First-principles data

ordered Cd0.4Hg0.4Zn0.2Se(100) slab (I-4m2), 8.5 Å film by PET-MAD-S 1.6 (machine-learned potential) -> surface formation energy 0.3 J m-2
La2NBi(100) slab (P4/nmm), 4.8 Å film by PET-OMat-S (machine-learned potential) -> surface formation energy 0.6 J m-2
YScIn2N4(110) slab (P4mm), 11.7 Å film by DFT-HSE06 -> ionisation energy 4.3 eV
ordered Ga0.2Al0.8As0.4Sb0.6 (Cm) by DFT (LDA) -> computed E_g 0.3 eV